Simulation summary

At the r2SCAN level, CoNi<sub>3</sub> in R-3m, no. 166 shows a bulk modulus of 219 GPa.

At the r2SCAN level, Ba<sub>8</sub>Bi<sub>2</sub>O<sub>11</sub> in P2<sub>1</sub>/c, no. 14 shows a shear modulus of 23 GPa and a Young's modulus of 61 GPa.